Calculated properties

formula; symmetry; system; method; remark; result
Si; -; Au–C complex (AuSi–CSi), charge -1, C3v symmetry, local vibrational mode: the only one, 2-fold degenerate; HSE06 at r2SCAN's lattice; -; harmonic wavenumber (64-site cell, one k-point) 698 cm-1
alpha-quartz SiO2; #154; Hf–H complex (Hf_Si–H_i), charge -1, C1 symmetry, local vibrational mode: the 3rd highest of 4, in a phonon gap; r2SCAN; its lab check passed, but had no case like this; "harmonic wavenumber 981 cm-1; harmonic wavenumber (72-site cell, one k-point) 990 cm-1"